Computed values

At the HSE06 level, amorphous In_1Ga_1Mg_1O_x (remark: a learned potential made the glass; not checked against measurements) shows an In contribution to the VBM of 3 %, a Ga contribution to the VBM of 1 %, a Mg contribution to the VBM of 2 % and an O contribution to the VBM of 95 %.
At the HSE06 level, amorphous In_3Al_1Zn_2O_x (remark: a learned potential made the glass; not checked against measurements) shows an In contribution to the VBM of 3 %, an Al contribution to the VBM of 0 %, a Zn contribution to the VBM of 12 % and an O contribution to the VBM of 85 %.
At the HSE06 level, amorphous In-Ti oxide (In:Ti = 5:1) (remark: a learned potential made the glass; not checked against measurements) shows an In contribution to the VBM of 5 %, a Ti contribution to the VBM of 1 % and an O contribution to the VBM of 94 %.
At the HSE06 level, amorphous In_3Ga_1Zn_2O_x (remark: a learned potential made the glass) shows an In contribution to the VBM of 2 %, a Ga contribution to the VBM of 1 %, a Zn contribution to the VBM of 12 % and an O contribution to the VBM of 85 %.